Simulation summary

ωB97X-D3(BJ) run on gaseous YH(vinyl)2⁺, doublet, rearranged, cation of: hydridodivinylyttrium finished: shortest Y-H distance = 1.916 Å